Simulation summary

r²SCAN on HSE06 geometries run on HfO2 in Pca21, Al on Hf's site next to N on O's site, charge +3, spin 1/2, on the O site with 3 Hf at a mean 2.10 Å, about C1 symmetry, nucleus: Hf with 7 O at 2.06 to 2.29 Å, 3.08 Å from the atom with the most spin (remark: the electron may be partly the host's own) finished: net unpaired spin inside the atomic Voronoi polyhedron = 0.011 electrons
r²SCAN on HSE06 geometries run on monoclinic ZrO2, Nb_Zr-V_O associate, charge -1, spin 1, on the O site with 4 Zr at a mean 2.21 Å, about C1 symmetry, nucleus: Nb with 6 O at 2.12 to 2.27 Å, part of the defect and with the most spin finished: net unpaired spin inside the atomic Voronoi polyhedron = 1.392 electrons
PBEsol on HSE06 geometries run on bixbyite Y2O3, Si_Y center, charge +2, spin 1/2, on the Y site with 6 O at a mean 2.28 Å, about C1 symmetry, nucleus: Y with 6 O at 2.21 to 2.48 Å, 2.23 Å from the atom with the most spin finished: net unpaired spin inside the atomic Voronoi polyhedron = -0.011 electrons
PBEsol on HSE06 geometries run on 4H-SiC in P63mc, P incorporated on the C sublattice neighboring vanadium incorporated on the Si sublattice, 4H polytype, charge 0, spin 1, on the quasi-cubic site of C and the quasi-cubic site of Si, about C3v symmetry, nucleus: V with 4 C at 1.99 to 2.47 Å and 1 P at 2.28 Å, part of the defect and with the most spin finished: net unpaired spin inside the atomic Voronoi polyhedron = 1.521 electrons
DD-PBE0 on HSE06 geometries run on sapphire (Al2O3), Hf_Al-O_i associate, charge +2, spin 1/2, about C1 symmetry, nucleus: Hf with 7 O at 1.98 to 2.45 Å, part of the defect, 2.45 Å from the atom with the most spin finished: net unpaired spin inside the atomic Voronoi polyhedron = -0.003 electrons
PBEsol on HSE06 geometries run on β-Ga2O3 in C2/m, C_O center, charge -1, spin 1/2, on the O site with 3 Ga at a mean 1.87 Å, about Cs symmetry, nucleus: Ga with 4 O at 1.84 to 1.85 Å, 3.36 Å from the atom with the most spin, mean of 2 alike finished: net unpaired spin inside the atomic Voronoi polyhedron = 0.001 electrons
DD-PBE0 on HSE06 geometries run on zinc-blende GaP in F-43m, Nb on Ga's site, charge +1, spin 1/2, about D2d symmetry, nucleus: Ga with 4 P at 2.35 to 2.38 Å, 3.91 Å from the atom with the most spin, mean of 8 alike finished: net unpaired spin inside the atomic Voronoi polyhedron = 0.015 electrons
DD-PBE0 on HSE06 geometries run on zinc-blende InP, Ga_P center, charge +3, spin 1/2, about Cs symmetry, nucleus: In with 4 P at 2.54 to 2.58 Å, 6.51 Å from the atom with the most spin, mean of 2 alike (remark: this charge is never the stable one) finished: net unpaired spin inside the atomic Voronoi polyhedron = 0.008 electrons